When Sc3Ru2In3 (P-62m) is calculated with PET-MAD-S 1.6 (machine-learned potential) (remark: without LO-TO splitting), the highest Γ-point phonon frequency is 225 cm^-1.

We ran PBEsol on L21 TiCo2Ga ((001) plane strained biaxially by +4.5%, remaining dimensions unchanged) (remark: without LO-TO splitting) and found that its highest Γ-point phonon frequency is 247 cm^-1.

When ordered HgIn0.5Al0.5Cl2 (Cm) is calculated with r²SCAN (remark: without LO-TO splitting), the highest Γ-point phonon frequency is 497 cm^-1.

We ran LDA on InGa2AlSb4 (R3m) (remark: without LO-TO splitting) and found that its highest Γ-point phonon frequency is 323 cm^-1.

We ran PBEsol on In4Al3N2Sb5 (R3m) (remark: without LO-TO splitting) and found that its highest Γ-point phonon frequency is 672 cm^-1.

When Mg3Cu2In (P4/mmm) is calculated with HSE12 (remark: doubtful: this method may have relaxed the cell to another structure than the given one; without LO-TO splitting), the highest Γ-point phonon frequency is 256 cm^-1.

When TiIr7 (Fm-3m) (+1% biaxial strain in the (001) plane) is calculated with HSE06 (remark: without LO-TO splitting), the highest Γ-point phonon frequency is 212 cm^-1.

We ran PBEsol on ordered Cd0.75Hg0.25Se (R3m) (remark: without LO-TO splitting) and found that its highest Γ-point phonon frequency is 191 cm^-1.

When LaYPdZn (F-43m) is calculated with SOGGA (remark: without LO-TO splitting), the highest Γ-point phonon frequency is 137 cm^-1.

When AgRhF4 (Cmmm) is calculated with optB88-vdW (remark: without LO-TO splitting), the highest Γ-point phonon frequency is 509 cm^-1.

When MnNi5 (Cmmm) (lattice parameters set to TaNi5 values) is calculated with r²SCAN (remark: without LO-TO splitting), the highest Γ-point phonon frequency is 260 cm^-1.

When Rb5HBr3F (Cm) is calculated with SevenNet-l3i5 (machine-learned potential) (remark: without LO-TO splitting), the highest Γ-point phonon frequency is 694 cm^-1.

We ran rVV10 on VZr2S3Se3 (P3m1) (remark: without LO-TO splitting) and found that its highest Γ-point phonon frequency is 323 cm^-1.

When Cd2TlPN4 (Pmn21) is calculated with r²SCAN (remark: without LO-TO splitting), the highest Γ-point phonon frequency is 877 cm^-1.

We ran PBEsol on Rh2Co3Ni (C2/m) (+2% axial strain in the [001] direction) (remark: without LO-TO splitting) and found that its highest Γ-point phonon frequency is 275 cm^-1.

We ran r²SCAN on BeZn3S4 (R3m) (+1.6% axial strain in the [1-100] direction) (remark: without LO-TO splitting) and found that its highest Γ-point phonon frequency is 594 cm^-1.

When ZnPI (Cmcm) is calculated with r2SCAN+D3(BJ) (remark: without LO-TO splitting), the highest Γ-point phonon frequency is 372 cm^-1.

When Y3Pt2Zn (P4/mmm) (lattice parameters set to Y3Co2Zn values) is calculated with PBEsol (remark: without LO-TO splitting), the highest Γ-point phonon frequency is 204 cm^-1.

We ran SevenNet-l3i5 (machine-learned potential) on Sc3CuAl2 (P4/mmm) (remark: without LO-TO splitting) and found that its highest Γ-point phonon frequency is 275 cm^-1.

When LiIrSe2 (R-3m) is calculated with MACE-MPA-0 (machine-learned potential) (remark: without LO-TO splitting), the highest Γ-point phonon frequency is 204 cm^-1.

We ran PBEsol on NiIn (P6/mmm) (lattice parameters set to CuIn values) (remark: without LO-TO splitting) and found that its highest Γ-point phonon frequency is 220 cm^-1.

When Hf4RhIn (P4/mmm) ((001) in-plane biaxial strain of +2.4%) is calculated with PBEsol (remark: without LO-TO splitting), the highest Γ-point phonon frequency is 172 cm^-1.

We ran PET-MAD-S 1.6 (machine-learned potential) on ordered Ga0.5In0.5As0.5Sb0.5 (P3m1) (remark: without LO-TO splitting) and found that its highest Γ-point phonon frequency is 261 cm^-1.

We ran PBEsol on Be4CdTe5 (I-4m2) (-0.8% axial strain in the [001] direction) (remark: without LO-TO splitting) and found that its highest Γ-point phonon frequency is 516 cm^-1.